Formula  System  Theory  Remark  Result
reaction Ni(CH2CHCH2)(Cp)* → Ni(CH2CHCH)(Cp)* + H* on Al/Ni-terminated NiAl(110) precovered with 2.1 CH3CH(CH2)CH3 per nm²  surface cell area 0.94 nm²  harmonic transition-state theory on optB88-vdW//rev-vdW-DF2  the same calculation in rev-vdW-DF2 missed its lab check on clean surfaces' barriers; may be too fast, as any rise to the separated fragments isn't counted  decadic logarithm of the forward rate coefficient in s⁻¹ at 200 °C 2.2; decadic logarithm of the forward rate coefficient in s⁻¹ at 300 °C 4.0; decadic logarithm of the forward rate coefficient in s⁻¹ at 400 °C 5.2; log10(s$_{r}$) at 300 °C, with s$_{r}$ the reactive sticking coefficient without blocking by the layer -5.7
MoO$_{2}$I(a) → MoOI(a) + O(a) on the Mo(110) surface with a preadsorbed oxygen density of 6.2 atoms/nm²  surface cell area 1.12 nm²  harmonic transition-state theory on rev-vdW-DF2  this method missed its lab check on clean surfaces' barriers; the layer rearranges into a higher form than its reference, and a lower one may exist  decadic logarithm of the forward rate coefficient in s⁻¹ at 200 °C 8.0; decadic logarithm of the forward rate coefficient in s⁻¹ at 300 °C 8.9; decadic logarithm of the forward rate coefficient in s⁻¹ at 400 °C 9.5